crystal	method	remark	result
amorphous La41Al28Hf17Si14 oxide	r2SCAN+rVV10	a learned potential made the glass	constant-volume specific heat (harmonic approximation, 500 K) 0.464 J/(g K); constant-volume specific heat (harmonic approximation, 600 K) 0.481 J/(g K)
melt-quenched amorphous ZnGaSnWOx (Zn:Ga:Sn:W = 42:30:14:14)	r2SCAN+rVV10	a learned potential made the glass	constant-volume specific heat (harmonic approximation, 100 K) 0.191 J/(g K); constant-volume specific heat (harmonic approximation, 150 K) 0.274 J/(g K); constant-volume specific heat (harmonic approximation, 200 K) 0.337 J/(g K); constant-volume specific heat (harmonic approximation, 250 K) 0.385 J/(g K); constant-volume specific heat (harmonic approximation, 300 K) 0.420 J/(g K); constant-volume specific heat (harmonic approximation, 400 K) 0.467 J/(g K)